Simulation summary

Compound; Space group; System; Method; Cell volume per atom [A^3/atom]
LaFeSi; P4/nmm; +0.5% uniaxial strain along [110]; MACE-MPA-0 (machine-learned potential); 19.6
ordered Zr0.8Hf0.2O2; R-3m; (0001) biaxial strain, ε = -1%; DFT (PBEsol); 10.7
Be3ZnS2Se2; R3m; -; DFT (PBEsol); 16.8
Ca2ScVO6; I4/m; (001) biaxial strain, ε = -2%; r²SCAN+rVV10; 11.0